{"formula": "BaSrS2", "sg": "P4/mmm", "xc": "r²SCAN+rVV10", "principal EFG component V_zz at the Ba site [×10²¹ V/m²]": 0.00, "principal EFG component V_zz at the Sr site [×10²¹ V/m²]": -0.111, "(V_xx − V_yy)/V_zz at the Sr site": 0.00, "modulus of the strontium nuclear quadrupole coupling e²Qq/h [MHz]": 0.817, "highest nuclear quadrupole resonance frequency of strontium [MHz]": 0.136}
{"formula": "MnAu6Zn12", "sg": "R-3", "xc": "r2SCAN meta-GGA", "enthalpy of formation [eV per atom]": -0.18}
{"formula": "Sr2La4As3O2", "sg": "I4/mmm", "xc": "r²SCAN+rVV10", "remark": "metallic, and in good metals electrons carry most of the heat", "B/G ratio": 1.90, "longitudinal speed of sound [km s⁻¹]": 4.52, "shear wave velocity [km s⁻¹]": 2.51, "v_m [km s⁻¹]": 2.80, "Debye temperature T_D [K]": 281, "κ_ph,min [W m-1 K-1]": 0.61}
{"formula": "Pd7SbP2", "sg": "I4/mmm", "xc": "r2SCAN meta-GGA", "unscreened plasma frequency [eV]": 4.38, "RMS Fermi velocity [×10⁵ m/s]": 4.97, "bulk resistivity × electron mean free path [×10⁻¹⁶ Ω m²]": 13.6, "lowest free-carrier plasma energy [eV]": 2.20, "plasma frequency along the direction where it is highest [eV]": 5.13, "ρλ product along the best axis [×10⁻¹⁶ Ω m²]": 9.84}